Calculated properties

hafnium oxide (HfO2) (space group No. 29), Si substitutional on Hf complexed with a Ti substitutional on Hf, charge +1, spin 1/2, about C1 symmetry, nucleus: Hf with 7 O at 2.00 to 2.47 Å, 2.47 Å from the atom with the most spin; hybrid DFT (HSE06) (remark: a lower, rearranged state exists; the electron may be partly the host's own; the isotropic part lacks core polarization); principal ¹⁷⁷Hf hyperfine value (smallest in size): -4.98 MHz; principal ¹⁷⁷Hf hyperfine value (middle in size): -5.14 MHz; principal ¹⁷⁷Hf hyperfine value (largest in size): -5.32 MHz